Formula	Space group	System	Theory	Remark	Result
YAlO3 (yttrium orthoaluminate)	Imma	[001] axis strained uniaxially by +0.75%	SevenNet-0 (machine-learned potential)	-	elastic strain energy 0.560 meV/atom; tension-positive uniaxial stress 2.266 GPa
ordered Hf0.5Ti0.5S2	Cmmm	(001)-plane biaxial strain: +3%	PBE	-	elastic strain energy 15.21 meV/atom; average in-plane stress (σxx + σyy)/2 (tensile > 0) 3.826 GPa
Na2 O11 Sb4	R-3c	+2% biaxial (10-10) strain at constant perpendicular cell length	PBEsol	-	elastic strain energy 9.090 meV/atom; average in-plane stress (σxx + σyy)/2 (tensile > 0) 5.894 GPa
Cr1 Se4 Ta1	-	sheet, εxx = +1.6%, other strain components zero, x ∥ shortest lattice vector	MACE-MPA-0 (machine-learned potential)	-	elastic strain energy 1.667 meV/atom; σ2D (uniaxial, tensile positive) 0.915 N/m
Ba2 O6 Sn1 Ti1	P4/mmm	[001] axis strained uniaxially by +2.4%	r²SCAN	-	elastic strain energy 5.219 meV/atom; tension-positive uniaxial stress 5.282 GPa
ordered Mg0.5Cd0.5Te	P3m1	[11-20] axis strained uniaxially by -3%	LDA	-	elastic strain energy 3.730 meV/atom; tension-positive uniaxial stress -1.197 GPa
Fe3CoB4	Pm	+2% uniaxial strain along [001]	PET-OMat-S (machine-learned potential)	-	elastic strain energy 2.425 meV/atom; tension-positive uniaxial stress 4.873 GPa
Al3 Zr4	P6/mmm	(0001)-plane biaxial strain: +1.2%	EAM (force field)	doubtful: it relaxed to a cell whose proportions differ from the given one's by over 8%	elastic strain energy 3.141 meV/atom; average in-plane stress (σxx + σyy)/2 (tensile > 0) 2.017 GPa
FeSe (iron selenide)	P63/mmc	[1-100] axis strained uniaxially by -0.75%	CHGNet 0.3.0 (machine-learned potential)	-	elastic strain energy 0.166 meV/atom; tension-positive uniaxial stress -0.515 GPa
ordered CdS0.25Se0.5Te0.25	Pmm2	[010] axis strained uniaxially by -1%	PBEsol	-	elastic strain energy 0.481 meV/atom; tension-positive uniaxial stress -0.450 GPa
Al3 Pd3 Sc2	P-4m2	+2.25% biaxial (001) strain at constant perpendicular cell length	MACE-MPA-0 (machine-learned potential)	-	elastic strain energy 12.17 meV/atom; average in-plane stress (σxx + σyy)/2 (tensile > 0) 4.942 GPa
InGa3O6	Cm	+4.5% biaxial strain in the (001) plane	PBE	-	elastic strain energy 38.87 meV/atom; average in-plane stress (σxx + σyy)/2 (tensile > 0) 11.18 GPa
MnTe (manganese telluride)	P63/mmc	+3.6% biaxial (0001) strain at constant perpendicular cell length	SevenNet-0 (machine-learned potential)	-	elastic strain energy 15.75 meV/atom; average in-plane stress (σxx + σyy)/2 (tensile > 0) 2.888 GPa
ordered Zr0.2Ti0.8N	R-3m	(0001)-plane biaxial strain: -0.8%	GFN1-xTB (tight binding)	-	elastic strain energy 1.450 meV/atom; average in-plane stress (σxx + σyy)/2 (tensile > 0) -3.873 GPa
As2 Ga3 N1	P3m1	[0001] axis strained uniaxially by -0.5%	MACE-MPA-0 (machine-learned potential)	-	elastic strain energy 0.179 meV/atom; tension-positive uniaxial stress -0.596 GPa
Li4NaF5	I4/mmm	+3.38% shear strain between [001] and [100]	vdW-DF-cx	-	elastic strain energy 1.510 meV/atom; shear stress τ 1.482 GPa
wurtzite MgO	P63mc	+2.25% shear strain between [1-100] and [11-20]	PBEsol	-	elastic strain energy 0.900 meV/atom; shear stress τ 1.015 GPa
Co1 In2 Ni1	P4/mmm	-2.4% biaxial (001) strain at constant perpendicular cell length	MACE-MPA-0 (machine-learned potential)	-	elastic strain energy 15.94 meV/atom; average in-plane stress (σxx + σyy)/2 (tensile > 0) -7.413 GPa
Al1 Cd1 In1 O4	R3m	+1.5% biaxial (0001) strain at constant perpendicular cell length	PBEsol	-	elastic strain energy 5.108 meV/atom; average in-plane stress (σxx + σyy)/2 (tensile > 0) 4.667 GPa
Al2O3 (alumina)	R-3	(0001)-plane biaxial strain: +0.8%	PET-OMat-S+D3(BJ) (machine-learned potential)	-	elastic strain energy 1.915 meV/atom; average in-plane stress (σxx + σyy)/2 (tensile > 0) 4.194 GPa
ordered Ge0.5Si3Sn0.5C3	R3m	[11-20] axis strained uniaxially by -1%	MACE-MPA-0 (machine-learned potential)	doubtful	elastic strain energy 0.924 meV/atom; tension-positive uniaxial stress -2.406 GPa
marcasite-type ruthenium diarsenide	-	+3% biaxial (001) strain at constant perpendicular cell length	PBE	-	elastic strain energy 36.94 meV/atom; average in-plane stress (σxx + σyy)/2 (tensile > 0) 10.70 GPa
O8 Sn1 Ti2 Zr1	I-4	uniaxial [001] strain of +2.4%, laterally clamped	PET-OMAD-S+D3(BJ) (machine-learned potential)	-	elastic strain energy 4.645 meV/atom; tension-positive uniaxial stress 5.673 GPa
Hf3 N4 Nb1	C2/m	(010)-plane biaxial strain: +2.4%	PBEsol	doubtful	elastic strain energy 21.14 meV/atom